Relaxed structures from a DFT study of the reaction O-GeH3* + O3 → O-GeH2(OOOH)* (oxidant's insertion; following O-H* + Ge2H6 → O-GeH3* + GeH4; the grafted Ge is bonded to one O of the surface; GeH3 = germyl) on α-cristobalite SiO2(101) with 4.9 single silanols per nm²

They can include metastable forms and reference structures, such as a clean host or a free molecule. Learned potentials proposed many of the starting structures, and made any amorphous part.

A slab (GeH18O64Si32), relaxed in r2SCAN+rVV10 with the first 40 atoms held:
115
Lattice="12.8567 0 0 -2.0524 12.6918 0 0 0 22.5" pbc="T T F"
H 7.08 2.814 6
H 3.353 5.987 6
H -0.375 9.16 6
H 8.755 12.333 6
H 1.73 0.184 6.474
H 10.859 3.357 6.474
H 7.132 6.53 6.474
H 3.405 9.703 6.474
O 5.86 1.102 7.332
O 2.133 4.275 7.332
O 11.262 7.448 7.332
O 7.535 10.621 7.332
Si 6.589 2.542 7.355
Si 2.862 5.715 7.355
Si -0.866 8.888 7.355
Si 8.264 12.061 7.355
Si 2.254 0.295 7.843
O 9.267 0.518 7.774
Si 11.383 3.467 7.843
O 5.539 3.691 7.774
Si 7.656 6.64 7.843
O 1.812 6.864 7.774
Si 3.929 9.813 7.843
O 10.941 10.037 7.774
O 0 2.816 7.898
O 9.129 5.989 7.898
O 5.402 9.162 7.898
O 1.675 12.335 7.898
Si 5.232 0.017 8.345
O 2.383 1.84 8.29
Si 1.505 3.19 8.345
O 11.512 5.013 8.29
Si 10.634 6.363 8.345
O 7.785 8.186 8.29
Si 6.907 9.536 8.345
O 4.058 11.358 8.29
O 7.806 2.577 8.414
O 4.078 5.75 8.414
O 0.351 8.923 8.414
O 9.481 12.096 8.414
Si 9.107 1.72 8.853
O 10.408 2.677 8.863
Si 5.378 4.893 8.854
O 6.681 5.847 8.864
Si 1.65 8.066 8.855
O 2.953 9.02 8.864
Si 10.776 11.238 8.851
O -0.774 12.188 8.865
O 5.259 0.631 9.836
O 1.53 3.826 9.826
O 10.664 7.005 9.822
O 6.927 10.177 9.823
O 10.535 10.668 10.342
O 8.927 1.156 10.355
O 5.185 4.331 10.358
O 1.457 7.506 10.361
O 0.092 2.14 11.235
O 9.193 5.336 11.215
O 5.457 8.518 11.231
Si 4.596 0.396 11.286
Si 0.86 3.567 11.265
Si 9.982 6.751 11.255
Si 6.251 9.933 11.262
O 1.724 11.691 11.271
O 3.595 1.626 11.599
O -0.168 4.766 11.599
O 8.96 7.955 11.585
O 5.241 11.143 11.601
Si 9.39 1.369 11.893
Si 5.653 4.543 11.896
Si 1.911 7.705 11.904
Si 11.032 10.848 11.871
O -0.355 10.21 12.038
O 10.863 0.763 12.149
O 7.127 3.939 12.143
O 3.389 7.111 12.153
O 9.505 2.936 12.274
O 5.762 6.109 12.279
O 2.006 9.264 12.321
O -1.689 12.407 12.277
O 5.747 0.403 12.422
Si 12.417 1.112 12.38
O 2.017 3.592 12.396
Si 8.674 4.314 12.37
O 11.136 6.757 12.389
Si 4.936 7.491 12.379
O 7.41 9.936 12.39
Si 1.164 10.645 12.378
Si 3.348 2.74 12.747
Si -0.401 5.891 12.744
Si 8.726 9.065 12.743
O 8.331 0.593 12.829
O 4.604 3.754 12.843
O 0.866 6.892 12.837
O 9.997 10.061 12.837
Si 5.035 12.251 12.772
O -0.196 1.807 13.836
O 8.902 5.031 13.819
O 5.161 8.199 13.833
O 1.314 11.349 13.822
O 8.38 8.318 14.149
H 0.715 1.775 14.16
O 3.009 2 14.161
H 9.802 4.977 14.17
O -0.746 5.163 14.161
H 6.068 8.174 14.171
H 4.948 10.567 14.23
O 4.838 11.524 14.205
H 3.402 1.13 14.291
H -0.407 4.271 14.293
H 8.687 7.41 14.252
H 2.772 9.588 15.245
Ge 1.698 10.647 15.431
H 0.397 10.057 15.96
H 2.161 11.841 16.246

A slab (GeH18O64Si32), relaxed in r2SCAN+rVV10 with the first 40 atoms held:
115
Lattice="12.8567 0 0 -2.0524 12.6918 0 0 0 22.5" pbc="T T F"
H 7.08 2.814 6
H 3.353 5.987 6
H -0.375 9.16 6
H 8.755 12.333 6
H 1.73 0.184 6.474
H 10.859 3.357 6.474
H 7.132 6.53 6.474
H 3.405 9.703 6.474
O 5.86 1.102 7.332
O 2.133 4.275 7.332
O 11.262 7.448 7.332
O 7.535 10.621 7.332
Si 6.589 2.542 7.355
Si 2.862 5.715 7.355
Si -0.866 8.888 7.355
Si 8.264 12.061 7.355
Si 2.254 0.295 7.843
O 9.267 0.518 7.774
Si 11.383 3.467 7.843
O 5.539 3.691 7.774
Si 7.656 6.64 7.843
O 1.812 6.864 7.774
Si 3.929 9.813 7.843
O 10.941 10.037 7.774
O 0 2.816 7.898
O 9.129 5.989 7.898
O 5.402 9.162 7.898
O 1.675 12.335 7.898
Si 5.232 0.017 8.345
O 2.383 1.84 8.29
Si 1.505 3.19 8.345
O 11.512 5.013 8.29
Si 10.634 6.363 8.345
O 7.785 8.186 8.29
Si 6.907 9.536 8.345
O 4.058 11.358 8.29
O 7.806 2.577 8.414
O 4.078 5.75 8.414
O 0.351 8.923 8.414
O 9.481 12.096 8.414
Si 9.106 1.72 8.852
O 10.407 2.676 8.863
Si 5.378 4.891 8.852
O 6.679 5.848 8.863
Si 1.65 8.064 8.853
O 2.952 9.021 8.863
Si 10.781 11.238 8.854
O -0.775 12.195 8.863
O 5.25 0.667 9.817
O 1.525 3.835 9.822
O 10.66 7.009 9.821
O 6.896 10.173 9.829
O 5.191 4.3 10.344
O 8.923 1.151 10.355
O 1.457 7.488 10.35
O 10.598 10.668 10.356
O 0.058 2.189 11.242
O 9.166 5.377 11.23
O 1.737 11.702 11.236
Si 4.571 0.43 11.255
Si 0.848 3.604 11.262
Si 9.972 6.782 11.256
O 5.443 8.556 11.302
Si 6.238 9.966 11.288
O 3.549 1.639 11.578
O -0.166 4.817 11.588
O 8.97 8.005 11.574
O 5.246 11.193 11.633
Si 9.393 1.389 11.887
Si 5.656 4.53 11.879
Si 1.926 7.704 11.887
Si 11.065 10.89 11.892
O 7.128 3.926 12.145
O 3.389 7.083 12.144
O 10.857 0.772 12.158
O 9.52 2.961 12.236
O 5.773 6.101 12.219
O 2.049 9.272 12.247
O -0.32 10.287 12.156
O -1.678 12.458 12.257
O 5.727 0.465 12.382
Si 12.407 1.147 12.382
O 2.005 3.622 12.394
Si 8.671 4.326 12.368
O 11.124 6.789 12.392
Si 4.933 7.469 12.4
O 7.424 9.984 12.39
Si 1.232 10.656 12.375
Si 3.328 2.755 12.734
Si -0.405 5.932 12.741
Si 8.74 9.112 12.736
O 8.333 0.635 12.848
O 4.599 3.75 12.827
O 0.86 6.935 12.834
O 10.01 10.109 12.84
Si 5.008 12.324 12.774
O -0.212 1.826 13.846
O 8.906 5.007 13.832
O 1.483 11.334 13.838
O 5.135 8.064 13.897
O 2.984 2.019 14.148
O 8.404 8.367 14.146
H 0.697 1.786 14.176
H 9.813 4.965 14.165
O -0.754 5.2 14.154
H 6.047 8.137 14.204
H 2.393 11.282 14.162
O 4.694 11.66 14.206
H 3.362 1.145 14.294
H -0.367 4.332 14.313
H 8.748 7.476 14.272
H 6.933 10.504 15.15
Ge 5.697 11.242 15.633
H 6.041 12.559 16.313
H 4.783 10.373 16.476

A slab (GeH18O64Si32), relaxed in r2SCAN+rVV10 with the first 40 atoms held:
115
Lattice="12.8567 0 0 -2.0524 12.6918 0 0 0 22.5" pbc="T T F"
H 7.08 2.814 6
H 3.353 5.987 6
H -0.375 9.16 6
H 8.755 12.333 6
H 1.73 0.184 6.474
H 10.859 3.357 6.474
H 7.132 6.53 6.474
H 3.405 9.703 6.474
O 5.86 1.102 7.332
O 2.133 4.275 7.332
O 11.262 7.448 7.332
O 7.535 10.621 7.332
Si 6.589 2.542 7.355
Si 2.862 5.715 7.355
Si -0.866 8.888 7.355
Si 8.264 12.061 7.355
Si 2.254 0.295 7.843
O 9.267 0.518 7.774
Si 11.383 3.467 7.843
O 5.539 3.691 7.774
Si 7.656 6.64 7.843
O 1.812 6.864 7.774
Si 3.929 9.813 7.843
O 10.941 10.037 7.774
O 0 2.816 7.898
O 9.129 5.989 7.898
O 5.402 9.162 7.898
O 1.675 12.335 7.898
Si 5.232 0.017 8.345
O 2.383 1.84 8.29
Si 1.505 3.19 8.345
O 11.512 5.013 8.29
Si 10.634 6.363 8.345
O 7.785 8.186 8.29
Si 6.907 9.536 8.345
O 4.058 11.358 8.29
O 7.806 2.577 8.414
O 4.078 5.75 8.414
O 0.351 8.923 8.414
O 9.481 12.096 8.414
Si 9.107 1.721 8.849
O 10.407 2.678 8.862
Si 5.378 4.891 8.851
O 6.678 5.848 8.863
Si 1.65 8.065 8.853
O 2.953 9.02 8.864
Si 10.78 11.238 8.853
O -0.774 12.194 8.864
O 5.255 0.65 9.828
O 1.528 3.836 9.821
O 10.656 7.014 9.819
O 6.901 10.167 9.832
O 8.932 1.148 10.348
O 5.191 4.293 10.34
O 1.448 7.488 10.348
O 10.588 10.67 10.354
O 0.067 2.181 11.238
O 9.157 5.387 11.226
O 1.729 11.691 11.245
Si 4.576 0.411 11.268
Si 0.853 3.597 11.26
Si 9.97 6.787 11.256
O 5.437 8.557 11.306
Si 6.237 9.965 11.289
O 3.561 1.627 11.587
O -0.167 4.805 11.588
O 8.971 8.009 11.588
O 5.253 11.2 11.623
Si 9.403 1.4 11.876
Si 5.659 4.525 11.874
Si 1.922 7.693 11.885
Si 11.059 10.886 11.89
O 7.131 3.92 12.143
O 3.386 7.068 12.122
O -0.331 10.268 12.14
O 10.861 0.775 12.159
O 9.535 2.973 12.217
O 5.776 6.097 12.205
O 2.045 9.26 12.256
O -1.673 12.453 12.259
O 5.717 0.427 12.414
Si 12.413 1.143 12.381
O 2.011 3.616 12.39
Si 8.673 4.329 12.362
O 11.125 6.783 12.389
Si 4.927 7.459 12.392
O 7.414 9.982 12.401
Si 1.218 10.64 12.375
Si 3.334 2.75 12.736
Si -0.407 5.922 12.739
Si 8.734 9.117 12.748
O 8.328 0.664 12.829
O 4.605 3.747 12.826
O 0.86 6.921 12.833
O 10.002 10.118 12.844
Si 5.028 12.322 12.778
O -0.203 1.829 13.841
O 8.908 5.003 13.829
O 1.446 11.316 13.844
O 5.104 8.037 13.895
H 0.707 1.792 14.169
O 2.987 2.022 14.152
H 9.817 4.967 14.158
O -0.761 5.189 14.151
H 6.008 8.133 14.219
O 8.399 8.384 14.163
H 2.331 11.215 14.214
O 4.81 11.652 14.224
H 3.373 1.153 14.308
H -0.385 4.315 14.304
H 8.744 7.495 14.3
H 7.387 11.548 14.988
Ge 5.988 11.33 15.542
H 5.733 9.896 15.968
H 5.641 12.322 16.641

A slab (GeH18O64Si32), relaxed in r2SCAN+rVV10 with the first 40 atoms held:
115
Lattice="12.8567 0 0 -2.0524 12.6918 0 0 0 22.5" pbc="T T F"
H 7.08 2.814 6
H 3.353 5.987 6
H -0.375 9.16 6
H 8.755 12.333 6
H 1.73 0.184 6.474
H 10.859 3.357 6.474
H 7.132 6.53 6.474
H 3.405 9.703 6.474
O 5.86 1.102 7.332
O 2.133 4.275 7.332
O 11.262 7.448 7.332
O 7.535 10.621 7.332
Si 6.589 2.542 7.355
Si 2.862 5.715 7.355
Si -0.866 8.888 7.355
Si 8.264 12.061 7.355
Si 2.254 0.294 7.843
O 9.266 0.518 7.774
Si 11.383 3.467 7.843
O 5.539 3.691 7.774
Si 7.656 6.64 7.843
O 1.812 6.864 7.774
Si 3.929 9.813 7.843
O 10.942 10.037 7.774
O 0 2.816 7.898
O 9.129 5.989 7.898
O 5.402 9.162 7.898
O 1.675 12.335 7.898
Si 5.232 0.017 8.345
O 2.383 1.84 8.29
Si 1.505 3.19 8.345
O 11.512 5.013 8.29
Si 10.634 6.363 8.345
O 7.785 8.186 8.29
Si 6.907 9.536 8.345
O 4.058 11.358 8.29
O 7.806 2.577 8.414
O 4.078 5.75 8.414
O 0.351 8.923 8.414
O 9.48 12.096 8.414
Si 10.776 11.237 8.85
Si 9.107 1.719 8.853
O 10.408 2.676 8.863
Si 5.378 4.893 8.853
O 6.68 5.848 8.864
Si 1.65 8.066 8.854
O 2.953 9.02 8.864
O -0.775 12.189 8.865
O 5.255 0.632 9.837
O 1.527 3.825 9.828
O 10.663 7.007 9.822
O 6.929 10.182 9.821
O 10.538 10.66 10.338
O 8.927 1.148 10.352
O 5.191 4.33 10.357
O 1.46 7.499 10.356
O 0.094 2.147 11.249
O 9.205 5.339 11.227
O 5.466 8.524 11.23
Si 4.6 0.405 11.293
Si 0.864 3.572 11.271
Si 9.988 6.756 11.259
Si 6.258 9.939 11.262
O 1.726 11.701 11.286
O 3.604 1.637 11.614
O -0.159 4.775 11.609
O 8.965 7.957 11.595
O 5.245 11.146 11.604
Si 9.402 1.362 11.887
Si 5.67 4.546 11.89
Si 1.927 7.704 11.893
Si 11.046 10.843 11.863
O -0.344 10.199 12.025
O 10.873 0.748 12.138
O 7.14 3.934 12.137
O 3.404 7.103 12.138
O 9.521 2.929 12.261
O 5.785 6.113 12.268
O 2.029 9.264 12.297
O -1.67 12.403 12.256
O 5.757 0.413 12.423
Si 12.425 1.1 12.379
O 2.024 3.601 12.399
Si 8.689 4.305 12.371
O 11.147 6.771 12.389
Si 4.949 7.489 12.372
O 7.42 9.946 12.386
Si 1.173 10.636 12.377
Si -0.391 5.907 12.747
Si 8.733 9.076 12.745
O 8.343 0.592 12.83
Si 3.359 2.759 12.754
O 4.617 3.77 12.842
O 0.882 6.901 12.835
O 10.011 10.064 12.835
Si 5.043 12.256 12.773
O -0.195 1.768 13.847
O 8.916 5 13.83
O 5.166 8.189 13.831
O 1.317 11.31 13.833
H 0.712 1.723 14.18
O 3.02 2.05 14.182
H 9.817 4.943 14.177
O -0.744 5.2 14.172
H 6.071 8.162 14.173
O 8.38 8.347 14.158
H 4.958 10.578 14.239
O 4.841 11.534 14.209
H 8.736 7.464 14.303
H 3.518 1.256 14.403
H -0.331 4.352 14.364
H 2.801 9.549 15.227
Ge 1.719 10.597 15.428
H 0.429 9.992 15.967
H 2.181 11.785 16.254

A slab (GeH18O64Si32), relaxed in r2SCAN+rVV10 with the first 40 atoms held:
115
Lattice="12.8567 0 0 -2.0524 12.6918 0 0 0 25" pbc="T T F"
H 7.08 2.814 6
H 3.353 5.987 6
H -0.375 9.16 6
H 8.755 12.333 6
H 1.73 0.184 6.474
H 10.859 3.357 6.474
H 7.132 6.53 6.474
H 3.405 9.703 6.474
O 5.86 1.102 7.332
O 2.133 4.275 7.332
O 11.262 7.448 7.332
O 7.535 10.621 7.332
Si 6.589 2.542 7.355
Si 2.862 5.715 7.355
Si -0.866 8.888 7.355
Si 8.264 12.061 7.355
Si 2.254 0.295 7.843
O 9.267 0.518 7.774
Si 11.383 3.467 7.843
O 5.539 3.691 7.774
Si 7.656 6.64 7.843
O 1.812 6.864 7.774
Si 3.929 9.813 7.843
O 10.941 10.037 7.774
O 0 2.816 7.898
O 9.129 5.989 7.898
O 5.402 9.162 7.898
O 1.675 12.335 7.898
Si 5.232 0.017 8.345
O 2.383 1.84 8.29
Si 1.505 3.19 8.345
O 11.512 5.013 8.29
Si 10.634 6.363 8.345
O 7.785 8.186 8.29
Si 6.907 9.536 8.345
O 4.058 11.358 8.29
O 7.806 2.577 8.414
O 4.078 5.75 8.414
O 0.351 8.923 8.414
O 9.481 12.096 8.414
Si 9.107 1.72 8.853
O 10.408 2.677 8.863
Si 5.378 4.893 8.854
O 6.681 5.847 8.863
Si 1.65 8.066 8.855
O 2.953 9.02 8.864
Si 10.776 11.238 8.85
O -0.774 12.189 8.865
O 5.259 0.631 9.837
O 1.529 3.826 9.826
O 10.664 7.005 9.822
O 6.928 10.178 9.822
O 10.536 10.666 10.341
O 8.926 1.155 10.354
O 5.186 4.331 10.358
O 1.458 7.504 10.359
O 0.093 2.14 11.238
O 9.198 5.334 11.218
O 5.461 8.517 11.23
Si 4.598 0.397 11.287
Si 0.862 3.567 11.267
Si 9.984 6.75 11.256
Si 6.253 9.932 11.262
O 1.724 11.692 11.273
O 3.598 1.627 11.602
O -0.165 4.767 11.603
O 8.961 7.953 11.588
O 5.241 11.141 11.602
Si 9.393 1.366 11.892
Si 5.657 4.543 11.895
Si 1.915 7.704 11.901
Si 11.036 10.846 11.87
O -0.352 10.207 12.036
O 10.865 0.759 12.145
O 7.13 3.936 12.139
O 3.393 7.109 12.149
O 9.508 2.933 12.274
O 5.767 6.108 12.279
O 2.011 9.263 12.315
O -1.685 12.405 12.273
O 5.749 0.403 12.422
Si 12.418 1.108 12.379
O 2.019 3.592 12.398
Si 8.677 4.311 12.37
O 11.139 6.759 12.39
Si 4.939 7.49 12.377
O 7.413 9.937 12.388
Si 1.166 10.642 12.377
Si 3.351 2.742 12.749
Si -0.398 5.893 12.746
Si 8.727 9.066 12.744
O 8.334 0.591 12.829
O 4.607 3.756 12.843
O 0.87 6.894 12.837
O 10.001 10.06 12.837
Si 5.037 12.25 12.772
O -0.198 1.799 13.838
O 8.902 5.024 13.821
O 5.16 8.198 13.832
O 1.317 11.34 13.823
H 0.712 1.763 14.166
O 3.014 2.007 14.165
H 9.8 4.967 14.175
O -0.743 5.171 14.165
H 6.066 8.174 14.171
O 8.38 8.324 14.152
H 4.944 10.565 14.229
O 4.841 11.523 14.206
H 3.424 1.147 14.309
H -0.391 4.285 14.306
H 8.695 7.419 14.262
H 2.769 9.568 15.238
Ge 1.7 10.63 15.428
H 0.397 10.043 15.957
H 2.169 11.818 16.249

A slab (GeH18O67Si32), relaxed in r2SCAN+rVV10 with the first 40 atoms held:
118
Lattice="12.8567 0 0 -2.0524 12.6918 0 0 0 25" pbc="T T F"
H 7.08 2.814 6
H 3.353 5.987 6
H -0.375 9.16 6
H 8.755 12.333 6
H 1.73 0.184 6.474
H 10.859 3.357 6.474
H 7.132 6.53 6.474
H 3.405 9.703 6.474
O 5.86 1.102 7.332
O 2.133 4.275 7.332
O 11.262 7.448 7.332
O 7.535 10.621 7.332
Si 6.589 2.542 7.355
Si 2.862 5.715 7.355
Si -0.866 8.888 7.355
Si 8.264 12.061 7.355
Si 2.254 0.295 7.843
O 9.267 0.518 7.774
Si 11.383 3.467 7.843
O 5.539 3.691 7.774
Si 7.656 6.64 7.843
O 1.812 6.864 7.774
Si 3.929 9.813 7.843
O 10.941 10.037 7.774
O 0 2.816 7.898
O 9.129 5.989 7.898
O 5.402 9.162 7.898
O 1.675 12.335 7.898
Si 5.232 0.017 8.345
O 2.383 1.84 8.29
Si 1.505 3.19 8.345
O 11.512 5.013 8.29
Si 10.634 6.363 8.345
O 7.785 8.186 8.29
Si 6.907 9.536 8.345
O 4.058 11.358 8.29
O 7.806 2.577 8.414
O 4.078 5.75 8.414
O 0.351 8.923 8.414
O 9.481 12.096 8.414
Si 10.777 11.24 8.843
Si 9.108 1.719 8.852
O 10.408 2.677 8.863
Si 5.377 4.893 8.855
O 6.681 5.846 8.864
Si 1.648 8.065 8.852
O 2.953 9.018 8.865
O -0.772 12.189 8.866
O 5.252 0.63 9.843
O 1.54 3.84 9.817
O 10.645 7.002 9.827
O 6.954 10.158 9.829
O 8.944 1.134 10.35
O 1.427 7.496 10.347
O 10.544 10.667 10.332
O 5.182 4.333 10.359
O 0.144 2.12 11.216
Si 4.637 0.379 11.313
Si 0.886 3.559 11.257
O 9.237 5.332 11.275
Si 10.01 6.754 11.289
O 5.492 8.509 11.267
Si 6.31 9.907 11.28
O 1.824 11.642 11.314
O -0.159 4.734 11.614
O 5.306 11.129 11.605
O 3.613 1.575 11.676
O 8.995 7.952 11.656
Si 11.09 10.841 11.84
Si 9.448 1.346 11.876
Si 5.687 4.522 11.888
Si 1.945 7.651 11.872
O 3.423 7.029 12.019
O -0.303 10.173 11.969
O 10.924 0.735 12.113
O 7.156 3.891 12.084
O 9.55 2.91 12.25
O 5.795 6.079 12.308
O 2.06 9.203 12.32
O -1.601 12.397 12.254
O 5.815 0.405 12.427
Si 12.476 1.088 12.357
O 2.053 3.589 12.374
Si 8.694 4.275 12.382
O 11.199 6.764 12.385
Si 4.945 7.449 12.369
O 7.463 9.911 12.409
Si 1.211 10.577 12.368
O 8.411 0.56 12.836
Si 3.371 2.746 12.771
O 4.654 3.723 12.846
Si -0.365 5.87 12.754
O 0.927 6.841 12.836
Si 8.803 9.088 12.802
O 10.07 10.092 12.837
Si 5.1 12.24 12.758
O -0.15 1.774 13.821
O 1.29 11.251 13.835
O 8.819 4.901 13.871
O 5.141 8.063 13.86
H 4.974 9.002 14.005
H 0.766 1.783 14.135
O 2.979 2.115 14.22
H 9.706 5.092 14.2
O -0.703 5.162 14.179
O 4.913 11.418 14.15
H -0.417 4.249 14.294
O 8.692 8.46 14.286
H 7.944 7.883 14.463
H 3.576 1.477 14.627
H 4.334 11.809 14.811
H -0.91 10.199 14.985
Ge 0.372 10.936 15.332
O 4.923 0.313 15.633
H 0.115 12.324 15.918
H 1.296 10.14 16.247
O 4.837 0.442 16.906
O 3.891 1.134 17.34

A slab (GeH18O67Si32), relaxed in r2SCAN+rVV10 with the first 40 atoms held:
118
Lattice="12.8567 0 0 -2.0524 12.6918 0 0 0 25" pbc="T T F"
H 7.08 2.814 6
H 3.353 5.987 6
H -0.375 9.16 6
H 8.755 12.333 6
H 1.73 0.184 6.474
H 10.859 3.357 6.474
H 7.132 6.53 6.474
H 3.405 9.703 6.474
O 5.86 1.102 7.332
O 2.133 4.275 7.332
O 11.262 7.448 7.332
O 7.535 10.621 7.332
Si 6.589 2.542 7.355
Si 2.862 5.715 7.355
Si -0.866 8.888 7.355
Si 8.264 12.061 7.355
Si 2.254 0.295 7.843
O 9.267 0.518 7.774
Si 11.383 3.467 7.843
O 5.539 3.691 7.774
Si 7.656 6.64 7.843
O 1.812 6.864 7.774
Si 3.929 9.813 7.843
O 10.941 10.037 7.774
O 0 2.816 7.898
O 9.129 5.989 7.898
O 5.402 9.162 7.898
O 1.675 12.335 7.898
Si 5.232 0.017 8.345
O 2.383 1.84 8.29
Si 1.505 3.19 8.345
O 11.512 5.013 8.29
Si 10.634 6.363 8.345
O 7.785 8.186 8.29
Si 6.907 9.536 8.345
O 4.058 11.358 8.29
O 7.806 2.577 8.414
O 4.078 5.75 8.414
O 0.351 8.923 8.414
O 9.481 12.096 8.414
Si 10.775 11.238 8.847
Si 9.108 1.72 8.852
O 10.408 2.678 8.863
Si 5.379 4.893 8.854
O 6.681 5.848 8.863
Si 1.649 8.065 8.853
O 2.953 9.019 8.864
O -0.774 12.188 8.866
O 5.238 0.629 9.843
O 1.53 3.834 9.821
O 10.671 7.007 9.821
O 6.931 10.174 9.825
O 10.527 10.662 10.335
O 8.944 1.152 10.355
O 5.198 4.326 10.357
O 1.449 7.492 10.351
O 0.142 2.114 11.236
O 9.218 5.323 11.211
O 5.479 8.507 11.237
Si 4.615 0.392 11.314
Si 0.878 3.557 11.264
Si 9.999 6.74 11.256
Si 6.272 9.919 11.271
O 1.768 11.673 11.315
O -0.171 4.737 11.61
O 8.971 7.935 11.595
O 5.26 11.126 11.62
O 3.616 1.611 11.673
Si 9.435 1.364 11.885
Si 5.682 4.539 11.89
Si 1.928 7.678 11.887
Si 11.052 10.821 11.854
O -0.338 10.167 11.986
O 10.907 0.754 12.134
O 7.153 3.923 12.132
O 3.406 7.07 12.102
O 9.542 2.929 12.27
O 5.798 6.105 12.272
O 2.03 9.233 12.308
O -1.651 12.374 12.279
O 5.798 0.4 12.418
Si 12.463 1.086 12.379
O 2.042 3.606 12.38
Si 8.7 4.3 12.365
O 11.156 6.748 12.387
Si 4.943 7.47 12.368
O 7.438 9.922 12.391
Si 1.171 10.604 12.378
Si -0.387 5.875 12.745
O 8.386 0.587 12.831
Si 3.366 2.768 12.782
O 4.637 3.765 12.849
O 0.89 6.863 12.829
Si 8.749 9.049 12.751
O 10.026 10.041 12.834
Si 5.088 12.254 12.772
O -0.147 1.767 13.84
O 8.921 5.013 13.818
O 5.1 8.165 13.834
O 1.266 11.268 13.84
H 0.769 1.76 14.155
O 2.973 2.136 14.225
H 9.823 4.964 14.165
O -0.741 5.168 14.17
H 5.999 8.224 14.183
O 8.425 8.316 14.167
O 4.963 11.578 14.24
H -0.359 4.299 14.338
H 8.695 7.395 14.255
H 4.631 10.676 14.282
H 3.614 1.574 14.684
O 6.18 1.913 14.928
H -0.776 10.005 15.029
Ge 0.388 10.928 15.361
O 5.973 1.02 15.784
O 4.784 0.578 15.886
H -0.079 12.288 15.86
H 1.395 10.288 16.302

A slab (GeH18O67Si32), relaxed in r2SCAN+rVV10 with the first 40 atoms held:
118
Lattice="12.8567 0 0 -2.0524 12.6918 0 0 0 25" pbc="T T F"
H 7.08 2.814 6
H 3.353 5.987 6
H -0.375 9.16 6
H 8.755 12.333 6
H 1.73 0.184 6.474
H 10.859 3.357 6.474
H 7.132 6.53 6.474
H 3.405 9.703 6.474
O 5.86 1.102 7.332
O 2.133 4.275 7.332
O 11.262 7.448 7.332
O 7.535 10.621 7.332
Si 6.589 2.542 7.355
Si 2.862 5.715 7.355
Si -0.866 8.888 7.355
Si 8.264 12.061 7.355
Si 2.254 0.295 7.843
O 9.267 0.518 7.774
Si 11.383 3.467 7.843
O 5.539 3.691 7.774
Si 7.656 6.64 7.843
O 1.812 6.864 7.774
Si 3.929 9.813 7.843
O 10.941 10.037 7.774
O 0 2.816 7.898
O 9.129 5.989 7.898
O 5.402 9.162 7.898
O 1.675 12.335 7.898
Si 5.232 0.017 8.345
O 2.383 1.84 8.29
Si 1.505 3.19 8.345
O 11.512 5.013 8.29
Si 10.634 6.363 8.345
O 7.785 8.186 8.29
Si 6.907 9.536 8.345
O 4.058 11.358 8.29
O 7.806 2.577 8.414
O 4.078 5.75 8.414
O 0.351 8.923 8.414
O 9.481 12.096 8.414
Si 9.102 1.72 8.848
O 10.409 2.67 8.865
Si 5.38 4.893 8.852
O 6.681 5.849 8.863
Si 1.65 8.066 8.857
O 2.954 9.019 8.864
Si 10.776 11.239 8.853
O -0.773 12.189 8.866
O 5.269 0.632 9.835
O 1.542 3.796 9.841
O 10.668 7.003 9.823
O 6.938 10.178 9.821
O 8.863 1.152 10.338
O 5.2 4.331 10.355
O 1.458 7.515 10.366
O 10.54 10.688 10.354
O 9.24 5.3 11.218
O 5.475 8.503 11.214
Si 4.612 0.385 11.284
O 0.085 2.136 11.271
Si 0.893 3.54 11.293
Si 10.005 6.727 11.261
Si 6.264 9.918 11.258
O 1.74 11.679 11.26
O 3.61 1.61 11.605
O -0.121 4.757 11.617
O 8.969 7.916 11.605
O 5.245 11.118 11.603
Si 9.376 1.33 11.861
Si 5.679 4.542 11.889
Si 1.924 7.708 11.908
Si 11.034 10.847 11.886
O 10.846 0.684 12.005
O -0.348 10.221 12.043
O 7.153 3.933 12.131
O 3.404 7.112 12.142
O 9.522 2.889 12.268
O 5.787 6.107 12.277
O 2.012 9.265 12.336
O -1.708 12.397 12.346
O 5.763 0.383 12.419
Si 12.364 1.089 12.366
O 2.045 3.543 12.429
Si 8.706 4.278 12.366
O 11.165 6.744 12.388
Si 4.952 7.485 12.368
O 7.424 9.915 12.385
Si 1.174 10.649 12.379
Si 8.734 9.041 12.748
O 8.346 0.557 12.832
Si 3.398 2.716 12.77
O 4.627 3.765 12.834
Si -0.371 5.882 12.753
O 0.888 6.893 12.849
O 10.009 10.032 12.84
Si 5.042 12.224 12.774
O 12.482 1.82 13.817
O 8.94 4.982 13.821
O 5.173 8.202 13.819
O 1.322 11.378 13.812
H 3.392 1.018 14.191
O 3.228 1.969 14.203
H 9.846 4.943 14.156
O -0.717 5.148 14.168
H 6.078 8.172 14.162
O 8.382 8.313 14.163
H 4.94 10.531 14.217
O 4.844 11.491 14.205
H -0.392 4.245 14.268
H 8.699 7.41 14.28
H 0.05 1.317 14.525
H 2.713 9.578 15.249
Ge 1.738 10.73 15.437
O 1.336 0.575 15.792
H 0.424 10.266 16.054
H 2.336 11.915 16.17
O 1.581 1.544 16.591
O 2.675 1.517 17.198
